First-principles data

compound & space group & system & method & remark & A$_{iso}$(³¹P) [MHz] & ³¹P anisotropic hyperfine coupling constant b (A∥ = a + 2b) [MHz] \\
\hline
zinc-blende GaP & F$\bar{4}$3m, No. 216 & Ga monovacancy paired with P-site N (VGa–NP), charge -2, spin 1/2, about C1 symmetry, nucleus: P with 4 Ga at 2.36 to 2.38 Å, 3.94 Å from the atom with the most spin & PBEsol on HSE06 geometries & the isotropic part lacks core polarization; in a test radical the isotropic part was over 25% off the all-electron value & 20.5 & 11.4 \\